Relaxed structures from a DFT study of an O vacancy near the interface of orthorhombic Hf0.5Zr0.5O2(100) on amorphous SiO2

They can include metastable forms and reference structures, such as a clean host or a free molecule. Learned potentials proposed many of the starting structures, and made any amorphous part.

A reaction's end (H2Hf25O173Si37Zr25, charge +2), relaxed in r2SCAN:
262
Lattice="11.3069 0 0 0.0483 11.343 0 0 0 25.8547" pbc="T T T"
O 9.678 7.938 -0.001
O 11.191 10.229 0.045
O 6.738 0.999 0.185
O 2.86 5.962 0.156
O 4.944 7.61 0.216
O 7.262 8.787 0.249
O 9.308 1.809 0.282
O 0.329 6.72 0.316
O 4.867 4.037 0.427
O 2.447 10.872 0.379
Zr 2.438 1.785 0.939
Zr 9.122 4.049 0.924
Hf 1.086 4.909 0.923
Hf 3.55 9.239 1.035
Zr 11.292 8.55 1.175
Zr 4.645 5.791 1.259
Zr 6.841 10.624 1.286
Hf 10.475 0.552 1.439
Hf 5.925 2.704 1.367
Hf 8.231 7.336 1.38
O 4.264 1.518 1.794
O 10.926 3.615 1.826
O 8.811 10.675 1.759
O 6.597 6.126 1.851
O 1.856 8.393 1.887
O 7.71 3.249 2.437
O 2.047 3.346 2.448
O 5.323 10.034 2.427
O 0.947 1.022 2.482
O 9.915 7.86 2.546
O 8.911 5.538 2.563
O 4.168 7.862 2.641
O 3.249 5.527 2.664
O 11.043 10.171 2.717
O 6.506 0.952 2.778
O 0.725 6.056 2.929
O 5.315 3.927 3.036
O 7.49 8.626 2.957
O 9.803 1.55 3.132
O 3.012 10.663 3.072
Zr 4.601 0.446 3.619
Zr 0.284 2.776 3.611
Zr 7.077 5.036 3.622
Zr 2.429 7.275 3.594
Zr 9.274 9.627 3.713
Hf 5.647 8.537 3.943
Hf 7.974 1.743 4.03
Hf 3.448 4.006 3.998
Hf 10.323 6.23 3.982
Hf 1.258 10.821 4.006
O 3.507 1.915 4.492
O 10.348 4.164 4.519
O 5.836 6.472 4.455
O 1.246 8.729 4.514
O 8.128 11.034 4.574
O 9.595 8.017 5.031
O 0.52 1.219 5.084
O 7.321 3.482 5.079
O 2.78 5.747 5.113
O 5.079 10.284 5.065
O 1.692 3.491 5.225
O 8.483 5.75 5.179
O 3.945 8.033 5.248
O 6.213 1.224 5.379
O 10.719 10.312 5.363
O 4.699 4.169 5.73
O 0.198 6.455 5.712
O 6.983 8.758 5.655
O 9.188 1.927 5.813
O 2.476 11.02 5.762
Zr 4.612 6.279 6.23
Zr 2.322 1.742 6.289
Zr 9.132 4.005 6.268
Zr 0.09 8.553 6.284
Zr 6.88 10.816 6.284
Hf 8.154 7.347 6.517
Hf 1.408 5.075 6.613
Hf 3.672 9.631 6.604
Hf 10.377 0.548 6.694
Hf 5.884 2.811 6.668
O 6.459 6.141 7.077
O 1.947 8.52 7.142
O 4.177 1.636 7.219
O 10.981 3.926 7.174
O 8.656 10.781 7.298
O 9.889 7.897 7.61
O 0.853 1.064 7.677
O 3.189 5.601 7.685
O 5.439 10.172 7.725
O 7.653 3.363 7.754
O 8.816 5.61 7.786
O 4.33 7.916 7.819
O 2.036 3.347 7.909
O 10.993 10.178 8.017
O 6.554 1.094 8.078
O 7.525 8.43 8.248
O 0.808 6.227 8.315
O 5.284 3.907 8.43
O 3.098 10.717 8.441
O 9.776 1.718 8.519
Zr 2.556 7.395 8.841
Zr 0.205 2.861 8.922
Zr 6.984 5.17 8.868
Zr 4.747 0.581 8.986
Zr 9.1 9.643 8.976
Hf 10.259 6.331 9.077
Hf 5.718 8.623 9.216
Hf 1.233 10.775 9.235
Hf 3.47 4.04 9.283
Hf 7.922 1.944 9.416
O 5.729 6.56 9.655
O 1.317 8.729 9.707
O 10.299 4.295 9.81
O 3.564 1.981 9.902
O 9.755 8.063 10.144
O 0.58 1.201 10.218
O 2.773 5.804 10.247
O 8.476 0.006 10.27
O 8.439 5.97 10.345
O 5.235 10.347 10.431
O 7.29 3.696 10.465
O 3.964 8.161 10.486
O 1.651 3.506 10.579
O 7.396 9.131 10.589
O 6.207 1.351 10.695
O 10.942 10.276 10.714
O 0.058 6.448 10.954
O 4.659 4.287 11.091
O 2.489 11.002 11.127
O 9.121 2.263 11.275
Hf 10.238 0.638 11.538
Zr 2.341 1.649 11.517
Zr 9.063 4.335 11.524
Zr 4.497 6.392 11.452
Zr 0.254 8.44 11.488
Hf 8.332 7.62 11.65
Zr 6.782 10.893 11.654
Hf 1.322 5.201 11.799
O 6.463 6.664 12.077
Hf 5.88 3.091 12.248
Hf 3.529 9.579 12.217
O 1.99 8.335 12.283
O 10.93 3.952 12.461
O 0.476 1.466 12.736
O 9.822 8.524 12.722
O 3.948 1.507 12.78
O 3.004 5.943 12.815
O 8.895 6.005 12.95
O 4.65 7.924 13.149
O 7.224 8.816 13.105
O 5.206 10.599 13.097
O 9.496 11.045 13.108
O 7.414 4.104 13.225
O 6.439 1.333 13.262
O 1.98 3.448 13.259
Si 0.388 2.924 13.44
Si 6.204 7.617 13.434
O 0.716 6.023 13.596
O 4.66 3.786 13.744
Si 5.003 0.729 13.795
Si 9.936 9.682 13.891
O 2.767 10.185 13.987
Si 7.892 5.431 14.129
O 0.235 9.538 14.149
Si 2.15 6.359 14.225
Si 3.212 3.803 14.441
O 6.735 6.542 14.548
O 11.107 2.873 14.884
O 2.226 7.773 14.944
Si 1.728 9.322 14.857
O 2.769 5.182 15.166
O 9.015 9.465 15.174
O 4.749 0.896 15.383
O 2.877 2.601 15.475
O 8.702 5.138 15.483
H 7.549 0.384 15.694
O 0.215 0.444 15.937
H 7.109 11.337 16.093
Si 11.007 1.936 16.197
Si 4.086 2.026 16.388
O 1.582 9.704 16.428
O 9.441 1.839 16.544
O 9.68 7.39 16.534
O 5.03 3.339 16.613
Si 9.178 8.92 16.697
Si 9.424 5.818 16.791
O 10.782 5.011 17.114
Si 0.441 10.633 17.082
O 10.358 9.821 17.349
O 0.538 2.668 17.358
O 7.467 3.225 17.413
O 7.76 9.032 17.496
O 3.638 1.506 17.856
Si 8.665 2.284 17.89
Si 6.004 3.7 17.86
O 8.584 5.666 18.137
Si 11.087 3.829 18.196
O 6.054 5.263 18.3
O 0.807 0.01 18.464
O 8.091 0.981 18.63
O 9.729 3.137 18.782
Si 7.065 8.9 18.986
O 5.539 2.771 19.092
Si 7.346 5.861 19.128
O 5.441 8.997 19.189
Si 4.218 1.876 19.353
O 0.725 4.312 19.374
O 7.373 7.415 19.521
O 1.287 6.891 19.69
O 7.733 10.043 19.907
Si 0.307 10.941 19.94
Si 8.442 0.12 19.952
O 0.53 9.359 20.005
O 10.061 11.251 20.049
O 4.646 0.52 20.094
O 3.276 2.678 20.417
Si 1.198 5.437 20.398
O 3.05 8.748 20.426
O 7.517 5.016 20.487
Si 1.518 8.239 20.562
Si 4.657 8.767 20.614
O 2.666 5.129 20.968
O 0.994 0.393 21.122
O 8.015 0.982 21.223
O 5.106 4.341 21.253
O 5.135 7.41 21.361
Si 3.584 3.913 21.459
Si 4.679 0.146 21.679
O 0.186 5.51 21.662
O 5.076 9.924 21.672
Si 6.606 4.6 21.757
O 1.019 7.954 22.087
O 3.265 0.388 22.369
Si 7.24 1.654 22.433
O 7.228 3.258 22.379
Si 1.691 0.611 22.548
O 5.747 1.047 22.488
Si 0.432 6.619 22.819
O 6.513 5.78 22.865
Si 5.449 7.002 22.895
O 1.397 2.088 23.15
O 3.375 3.654 23.052
O 4.089 6.633 23.675
O 10.38 6.735 23.678
O 6.145 8.222 23.731
O 1.23 10.882 23.672
O 8.068 1.307 23.79
O 1.595 6.203 23.848
Si 2.511 2.803 24.123
Si 2.813 6.902 24.659
O 3.315 1.686 24.962
O 2.647 8.431 25.171
Si 5.879 8.645 25.244
Si 7.926 1.827 25.284
Si 10.182 6.39 25.259
Si 1.142 11.057 25.257
O 1.873 3.531 25.486
O 10.685 4.736 25.51
O 7.437 3.333 25.65
O 5.207 10.065 25.657
O 0.6 1.18 25.8
O 8.639 5.839 25.809

A reaction's end (H2Hf25O173Si37Zr25, charge +2), relaxed in r2SCAN:
262
Lattice="11.3069 0 0 0.0483 11.343 0 0 0 25.8547" pbc="T T T"
O 11.172 10.279 0.023
O 6.725 1.059 0.147
O 2.859 6.009 0.149
O 4.934 7.652 0.204
O 7.253 8.831 0.25
O 9.297 1.87 0.281
O 0.323 6.766 0.309
O 4.859 4.095 0.408
O 2.434 10.914 0.367
Zr 2.428 1.834 0.933
Zr 9.11 4.106 0.919
Hf 1.08 4.959 0.908
Hf 3.544 9.281 1.015
Zr 11.29 8.603 1.157
Hf 5.915 2.761 1.345
Zr 4.638 5.839 1.255
Zr 6.829 10.687 1.252
Hf 10.464 0.601 1.421
Hf 8.228 7.388 1.379
O 8.798 10.721 1.735
O 4.253 1.577 1.782
O 10.914 3.675 1.82
O 6.588 6.178 1.844
O 1.855 8.434 1.873
O 7.695 3.309 2.421
O 2.032 3.404 2.441
O 5.33 10.085 2.408
O 0.936 1.081 2.469
O 9.919 7.913 2.539
O 8.897 5.595 2.572
O 4.167 7.911 2.632
O 6.496 1.017 2.732
O 3.235 5.577 2.661
O 11.045 10.222 2.676
O 0.713 6.104 2.933
O 5.297 3.987 3.022
O 7.489 8.646 2.967
O 3.014 10.716 3.048
O 9.792 1.602 3.117
Zr 4.604 0.503 3.602
Zr 0.27 2.842 3.594
Zr 7.056 5.097 3.62
Zr 2.428 7.315 3.581
Zr 9.272 9.682 3.692
Hf 5.645 8.582 3.932
Hf 7.953 1.8 3.997
Hf 3.427 4.064 3.998
Hf 10.31 6.288 3.982
Hf 1.256 10.879 3.968
O 3.484 1.967 4.473
O 10.332 4.219 4.516
O 5.823 6.518 4.468
O 1.248 8.779 4.488
O 8.083 11.082 4.508
O 9.578 8.074 5.038
O 5.065 10.326 5.039
O 0.508 1.277 5.058
O 7.302 3.539 5.058
O 2.758 5.807 5.125
O 1.675 3.549 5.236
O 8.471 5.808 5.205
O 3.941 8.08 5.244
O 6.174 1.28 5.319
O 10.717 10.374 5.261
O 4.672 4.242 5.721
O 0.181 6.495 5.717
O 6.954 8.79 5.671
O 2.449 11.06 5.748
O 9.166 1.992 5.784
Zr 0.107 8.604 6.224
Zr 6.862 10.863 6.249
Zr 2.303 1.792 6.278
Zr 9.127 4.068 6.263
Zr 4.58 6.344 6.252
Hf 8.117 7.391 6.547
Hf 10.386 0.61 6.592
Hf 5.851 2.874 6.613
Hf 1.384 5.126 6.645
Hf 3.658 9.663 6.595
O 6.438 6.183 7.107
O 1.95 8.509 7.119
O 8.708 10.797 7.124
O 4.135 1.721 7.187
O 10.954 3.961 7.193
O 9.905 7.916 7.611
O 0.817 1.134 7.67
O 7.626 3.417 7.708
O 3.17 5.644 7.71
O 5.413 10.236 7.685
O 8.785 5.66 7.846
O 11.085 10.19 7.81
O 6.513 1.169 7.943
O 2.01 3.389 7.943
O 4.305 7.972 7.853
O 7.524 8.517 8.303
O 5.276 3.921 8.442
O 0.77 6.245 8.362
O 3.057 10.798 8.402
O 9.747 1.743 8.507
Zr 9.276 9.635 8.77
Zr 4.729 0.636 8.941
Zr 6.944 5.216 8.903
Zr 2.527 7.437 8.87
Zr 0.193 2.896 8.956
Hf 7.868 1.957 9.222
Hf 10.224 6.377 9.157
Hf 1.217 10.849 9.169
Hf 3.444 4.058 9.327
Hf 5.713 8.718 9.274
O 1.215 8.793 9.649
O 5.728 6.625 9.678
O 8.109 11.194 9.677
O 10.296 4.319 9.858
O 3.528 1.97 9.961
O 0.547 1.224 10.24
O 9.622 8.124 10.199
O 2.76 5.827 10.271
O 5.105 10.474 10.322
O 8.411 5.981 10.42
O 10.658 10.388 10.374
O 7.447 3.623 10.453
O 3.896 8.204 10.527
O 1.632 3.557 10.634
H 8.458 11.163 10.618
O 6.199 1.45 10.655
O 7.024 9 10.924
O 11.309 6.529 11.026
O 4.728 4.297 11.05
H 9.336 2.217 11.219
O 2.244 10.886 11.169
Zr 4.492 6.42 11.447
Zr 0.132 8.622 11.42
Zr 2.257 1.619 11.543
Zr 9.076 4.376 11.556
Zr 6.571 10.95 11.747
Hf 10.363 0.465 11.752
Hf 8.233 7.611 11.806
Hf 1.298 5.294 11.87
O 8.53 11.325 12.113
Hf 5.946 3.058 12.152
O 6.421 6.442 12.163
O 1.823 8.22 12.277
Hf 3.338 9.503 12.317
O 10.91 4.002 12.521
O 0.453 1.552 12.77
O 3.058 5.869 12.852
O 9.875 8.27 12.852
O 3.541 1.118 12.985
O 8.819 5.89 13.015
O 10.982 10.395 13.033
O 6.129 1.27 13.207
O 7.514 3.875 13.224
O 4.639 7.816 13.16
O 5.115 10.437 13.174
O 1.982 3.414 13.289
Si 0.384 2.988 13.502
O 7.287 8.413 13.484
O 4.626 3.496 13.626
Si 6.132 7.327 13.569
O 0.846 5.878 13.791
Si 4.795 0.571 13.87
Si 10.337 9.282 14.057
O 2.649 9.919 14.138
Si 7.85 5.226 14.177
Si 2.321 6.183 14.348
Si 3.248 3.598 14.431
O 6.536 6.122 14.618
O 0.31 8.692 14.809
O 11.093 2.803 14.931
O 9.19 9.62 15.132
O 2.975 4.977 15.211
O 2.578 7.518 15.188
Si 1.868 8.977 15.188
O 4.741 0.713 15.479
O 2.879 2.419 15.48
O 8.723 5.018 15.504
O 0.353 0.341 15.966
Si 11.079 1.822 16.226
Si 4.079 1.889 16.431
O 9.529 7.382 16.454
O 9.514 1.652 16.574
O 5.045 3.199 16.578
Si 9.204 8.967 16.649
O 1.774 9.607 16.685
Si 9.429 5.797 16.763
O 10.822 5.035 17.081
Si 0.537 10.548 17.15
O 7.49 3.104 17.34
O 0.57 2.651 17.354
O 7.779 9.161 17.43
O 10.446 9.726 17.378
Si 6.037 3.61 17.798
O 3.629 1.447 17.918
Si 8.703 2.2 17.862
O 8.632 5.597 18.131
Si 11.1 3.83 18.153
O 6.095 5.183 18.193
O 0.791 0.034 18.502
O 8.111 0.934 18.65
O 9.741 3.116 18.717
Si 7.074 8.933 18.911
Si 7.343 5.834 19.044
O 5.561 2.748 19.077
O 5.46 9.07 19.179
O 7.329 7.406 19.328
Si 4.24 1.869 19.387
O 0.699 4.335 19.357
O 1.293 6.916 19.686
O 7.791 9.981 19.907
Si 8.451 0.082 19.978
O 0.563 9.388 20.043
Si 0.315 10.966 19.98
O 10.071 11.259 20.133
O 4.691 0.538 20.153
O 3.29 2.683 20.43
Si 1.178 5.456 20.381
O 3.085 8.754 20.423
O 7.491 5.072 20.453
Si 1.552 8.254 20.568
Si 4.692 8.802 20.607
O 2.64 5.132 20.959
O 1.021 0.448 21.126
O 7.957 0.932 21.231
O 5.092 4.385 21.212
O 5.191 7.44 21.337
Si 3.581 3.938 21.451
Si 4.696 0.158 21.733
Si 6.592 4.628 21.719
O 0.171 5.541 21.651
O 5.09 9.935 21.703
O 1.063 7.962 22.094
O 7.215 3.271 22.307
O 3.274 0.4 22.404
Si 7.233 1.672 22.43
Si 1.704 0.653 22.556
O 5.747 1.059 22.567
Si 0.439 6.639 22.814
O 6.501 5.781 22.857
Si 5.462 7.026 22.88
O 1.415 2.135 23.149
O 3.399 3.694 23.051
O 4.081 6.688 23.644
O 10.386 6.78 23.671
O 6.169 8.23 23.731
O 1.213 10.927 23.664
O 8.102 1.38 23.775
O 1.593 6.209 23.852
Si 2.526 2.852 24.122
Si 2.811 6.939 24.642
O 3.323 1.734 24.968
Si 10.178 6.439 25.25
O 2.636 8.469 25.154
Si 5.879 8.678 25.232
Si 1.129 11.105 25.247
Si 7.925 1.891 25.267
O 1.874 3.577 25.48
O 10.676 4.783 25.501
O 7.431 3.394 25.634
O 5.203 10.102 25.628
O 0.591 1.229 25.79
O 8.634 5.891 25.806
O 9.673 7.986 25.845

A reaction's end (H2Hf25O173Si37Zr25, charge +2), relaxed in r2SCAN:
262
Lattice="11.3069 0 0 0.0483 11.343 0 0 0 25.8547" pbc="T T T"
O 9.675 7.939 0.004
O 11.189 10.23 0.045
O 6.736 0.998 0.183
O 2.859 5.963 0.168
O 4.941 7.608 0.221
O 9.306 1.809 0.287
O 0.324 6.718 0.325
O 7.258 8.785 0.253
O 4.864 4.036 0.43
O 2.445 10.872 0.382
Zr 2.436 1.784 0.94
Zr 9.12 4.049 0.927
Hf 1.083 4.907 0.925
Hf 3.547 9.238 1.04
Zr 11.289 8.551 1.177
Zr 4.643 5.789 1.265
Zr 6.838 10.624 1.287
Hf 10.472 0.55 1.441
Hf 5.921 2.703 1.368
Hf 8.228 7.336 1.384
O 4.261 1.516 1.796
O 10.923 3.612 1.829
O 8.808 10.672 1.761
O 6.595 6.124 1.855
O 1.852 8.392 1.892
O 7.707 3.248 2.439
O 2.044 3.345 2.449
O 5.322 10.031 2.43
O 0.945 1.019 2.485
O 9.914 7.858 2.55
O 8.909 5.536 2.566
O 4.165 7.86 2.643
O 3.249 5.525 2.671
O 11.039 10.17 2.718
O 6.504 0.95 2.776
O 0.723 6.05 2.934
O 5.311 3.923 3.038
O 7.487 8.621 2.962
O 9.799 1.547 3.134
O 3.01 10.659 3.074
Zr 4.6 0.444 3.621
Zr 0.28 2.773 3.612
Zr 7.073 5.033 3.624
Zr 2.425 7.272 3.597
Zr 9.271 9.625 3.715
Hf 5.643 8.533 3.946
Hf 7.97 1.74 4.03
Hf 3.443 4.002 4
Hf 10.319 6.227 3.984
Hf 1.255 10.817 4.006
O 3.5 1.909 4.493
O 10.343 4.16 4.522
O 5.831 6.467 4.458
O 1.24 8.725 4.517
O 8.121 11.03 4.574
O 9.589 8.013 5.034
O 0.514 1.214 5.085
O 7.316 3.477 5.08
O 2.773 5.743 5.117
O 5.072 10.279 5.067
O 1.686 3.487 5.227
O 8.478 5.745 5.181
O 3.94 8.028 5.25
O 6.202 1.22 5.372
O 10.713 10.307 5.36
O 4.692 4.164 5.732
O 0.191 6.45 5.716
O 6.977 8.754 5.658
O 9.181 1.921 5.813
O 2.469 11.014 5.765
Zr 4.605 6.273 6.232
Zr 2.315 1.736 6.29
Zr 9.126 4 6.269
Zr 0.083 8.55 6.287
Zr 6.872 10.814 6.284
Hf 8.148 7.342 6.519
Hf 1.401 5.069 6.615
Hf 3.664 9.624 6.606
Hf 10.37 0.542 6.693
Hf 5.878 2.805 6.666
O 6.452 6.134 7.079
O 1.941 8.511 7.144
O 4.169 1.631 7.22
O 10.973 3.92 7.177
O 8.651 10.771 7.296
O 9.884 7.888 7.612
O 0.847 1.057 7.68
O 3.182 5.593 7.688
O 5.431 10.164 7.724
O 7.645 3.357 7.753
O 8.809 5.603 7.789
O 4.322 7.908 7.82
O 2.028 3.339 7.91
O 10.99 10.169 8.01
O 6.548 1.083 8.063
O 7.518 8.421 8.249
O 0.801 6.219 8.32
O 5.275 3.896 8.431
O 3.091 10.71 8.443
O 9.771 1.709 8.513
Zr 2.549 7.385 8.843
Zr 0.198 2.852 8.923
Zr 6.974 5.162 8.869
Zr 4.742 0.576 8.983
Zr 9.096 9.637 8.976
Hf 10.251 6.322 9.079
Hf 5.712 8.614 9.215
Hf 1.227 10.767 9.233
Hf 3.461 4.031 9.285
Hf 7.914 1.935 9.407
O 5.716 6.55 9.656
O 1.308 8.72 9.707
O 10.295 4.288 9.816
O 3.552 1.969 9.908
O 9.745 8.052 10.146
O 0.571 1.191 10.221
O 2.761 5.794 10.25
O 8.429 5.958 10.348
O 8.509 11.34 10.261
O 5.226 10.337 10.424
O 7.28 3.687 10.463
O 3.952 8.152 10.49
O 1.638 3.494 10.581
O 7.387 9.118 10.589
O 6.193 1.342 10.674
O 10.922 10.267 10.7
O 0.046 6.437 10.962
O 4.648 4.279 11.087
O 2.47 10.987 11.133
O 9.115 2.253 11.246
Hf 10.229 0.631 11.532
Zr 2.327 1.637 11.522
Zr 9.054 4.321 11.523
Zr 4.485 6.384 11.454
Zr 0.24 8.433 11.481
Zr 6.771 10.881 11.642
Hf 8.325 7.609 11.653
Hf 1.307 5.184 11.805
O 6.452 6.664 12.076
Hf 5.869 3.084 12.234
Hf 3.51 9.566 12.224
O 1.969 8.321 12.289
O 10.912 3.928 12.483
O 0.455 1.449 12.748
O 9.82 8.498 12.736
O 3.927 1.479 12.792
O 2.992 5.927 12.817
O 8.887 5.995 12.95
O 7.217 8.813 13.104
O 5.196 10.578 13.093
O 9.482 11.01 13.082
O 6.429 1.31 13.231
O 7.373 4.124 13.206
O 4.636 7.914 13.151
O 1.979 3.421 13.252
Si 6.193 7.618 13.432
Si 0.385 2.906 13.459
O 0.707 5.985 13.608
O 4.655 3.766 13.734
Si 5.001 0.709 13.789
Si 9.923 9.667 13.895
H 8.655 1.767 13.996
O 2.755 10.161 13.998
Si 7.873 5.432 14.123
Si 2.141 6.328 14.232
O 0.218 9.527 14.176
H 8.882 2.411 14.278
Si 3.21 3.772 14.436
O 6.725 6.548 14.55
O 11.195 2.877 14.937
O 2.212 7.745 14.947
Si 1.716 9.295 14.868
O 2.766 5.148 15.166
O 8.991 9.498 15.181
O 4.807 0.88 15.386
O 2.903 2.562 15.469
O 8.686 5.125 15.475
O 0.264 0.437 15.962
Si 11.059 1.927 16.239
Si 4.119 2.006 16.383
O 1.586 9.667 16.442
O 9.663 7.388 16.501
O 9.493 1.812 16.591
O 5.053 3.327 16.602
Si 9.171 8.922 16.693
Si 9.417 5.814 16.775
O 10.772 4.999 17.101
Si 0.456 10.61 17.094
O 10.363 9.807 17.347
O 0.565 2.668 17.411
O 7.492 3.222 17.399
O 7.758 9.037 17.498
Si 6.026 3.694 17.848
O 3.669 1.493 17.852
Si 8.684 2.284 17.906
O 8.59 5.681 18.131
Si 11.088 3.841 18.21
O 6.066 5.258 18.284
O 0.875 11.322 18.479
O 8.077 0.989 18.636
O 9.73 3.151 18.804
Si 7.061 8.906 18.987
O 5.56 2.771 19.085
Si 7.348 5.865 19.12
O 5.44 9.013 19.199
Si 4.239 1.878 19.35
O 0.721 4.351 19.377
O 7.359 7.417 19.517
O 1.308 6.915 19.712
O 7.744 10.04 19.908
Si 8.438 0.124 19.953
Si 0.303 10.945 19.954
O 10.061 11.277 20.036
O 4.666 0.529 20.103
O 0.505 9.362 20.055
O 3.288 2.683 20.404
Si 1.206 5.458 20.409
O 3.048 8.791 20.444
O 7.52 5.021 20.479
Si 1.524 8.259 20.592
Si 4.657 8.788 20.625
O 2.669 5.129 20.978
O 0.987 0.409 21.129
O 8.007 0.975 21.23
O 5.112 4.342 21.247
O 5.12 7.422 21.366
Si 3.591 3.912 21.456
Si 4.685 0.158 21.689
O 0.189 5.527 21.669
O 5.089 9.937 21.686
Si 6.611 4.605 21.751
O 1.044 7.959 22.119
O 3.264 0.396 22.366
Si 7.242 1.663 22.437
O 7.238 3.266 22.374
O 5.744 1.066 22.503
Si 1.691 0.619 22.552
Si 0.439 6.624 22.835
O 6.512 5.787 22.856
Si 5.444 7.004 22.896
O 3.386 3.646 23.049
O 1.398 2.095 23.155
O 4.088 6.628 23.681
O 10.383 6.741 23.687
O 6.14 8.222 23.735
O 1.232 10.887 23.673
O 8.073 1.315 23.792
O 1.595 6.189 23.865
Si 2.517 2.805 24.125
Si 2.814 6.899 24.667
O 3.317 1.685 24.966
O 2.644 8.429 25.175
Si 5.875 8.643 25.248
Si 7.925 1.829 25.287
Si 10.18 6.391 25.265
Si 1.141 11.058 25.259
O 1.878 3.533 25.487
O 10.682 4.735 25.513
O 7.434 3.333 25.653
O 5.204 10.063 25.66
O 0.598 1.181 25.802
O 8.637 5.839 25.812
